First-principles data

Calculations on an N dangling bond (backed by three Si) with added F near the interface of Si3N4 on Si(111) (5.1 Å into the amorphous Si3N4 from interface 1) with r2SCAN meta-GGA (remark: one site in one model; the site was built around H, so may be tight; a lower structure may be missing; not checked against measurements) yield a reaction energy ΔE for passivation with a reservoir of F$_2$ molecules (Fermi level in the middle of the silicon band gap, negative when exothermic) of 0.65 eV and an energy of the passivation reaction consuming HF and liberating 1/2 H$_2$, for a Fermi level in the middle of the Si gap (negative values exothermic) of 3.46 eV.

With r2SCAN meta-GGA, we obtain for an O vacancy with added F near the interface of amorphous ZrO2 on amorphous Al2O3 (1.9 Å into the amorphous Al2O3 from interface 1) (remark: one site in one model; a lower structure may be missing; not checked against measurements) a passivation energy with respect to molecular F$_2$ for E$_F$ at midgap of amorphous ZrO$_2$ (exothermic < 0) of -3.83 eV and a defect passivation energy using HF precursor, 1/2 H$_2$ released, mid-gap Fermi level of amorphous ZrO$_2$ (negative = energy released) of -1.02 eV.

Calculations on a V_O–2F complex near the o-HfO$_2$(100)/a-SiO$_2$ interface (0.3 Å into the orthorhombic HfO2 from interface 1) with HSE06 hybrid DFT (remark: one site in one model; not checked against measurements) yield a passivation energy referenced to molecular F$_2$, negative when exothermic, with E$_F$ at mid-gap of orthorhombic HfO$_2$ of -7.29 eV and a passivation reaction energy (negative if exothermic) from 2 HF, releasing H2 (Fermi level at mid-gap of orthorhombic HfO2) of -1.48 eV.

Calculations on a Si dangling bond (backed by three Si, a centre of the Pb family) with added F near the interface of SiO2 on Si(001) (model 2) (1.3 Å into the Si from interface 2) with r2SCAN meta-GGA (remark: one site in one model; the site was built around H, so may be tight; a lower structure may be missing; not checked against measurements) yield a reaction energy ΔE for passivation with a reservoir of F$_2$ molecules (Fermi level in the middle of the silicon band gap, negative when exothermic) of -4.69 eV and an energy of the passivation reaction consuming HF and liberating 1/2 H$_2$, for a Fermi level in the middle of the Si gap (negative values exothermic) of -1.88 eV.

Calculations on an N vacancy with added 2 F near the interface of Al2O3 on Al0.25Ga0.75N(0001) (1.5 Å into the Al0.25Ga0.75N from interface 1, the Ga face, (0001), of Al0.25Ga0.75N against Al2O3) with r2SCAN meta-GGA (remark: one site in one model; the defect moves or rebonds away from this site; includes a wider rearrangement of the stack; not checked against measurements) yield a passivation reaction energy E$_r$ (products minus reactants) using F$_2$ molecules as the reference, with the Fermi level halfway between the Al$_{0.25}$Ga$_{0.75}$N band edges of -7.16 eV and a passivation reaction energy (negative if exothermic) from 2 HF, releasing H2 (Fermi level at mid-gap of Al0.25Ga0.75N) of -1.52 eV.